HSE06 (relaxed in HSE06) predicts that the O-site F dopant in low-density a-InGaZnO4 (5.53 g/cc) (at an O site originally bonded to Ga at 1.87 Å, In at 2.11 Å, In at 2.24 Å, In at 2.42 Å) (remark: a learned potential made the glass; not checked against measurements; one site in one model; includes a lasting rearrangement of the glass) has an E_CBM - E(−/+) of -0.90 eV.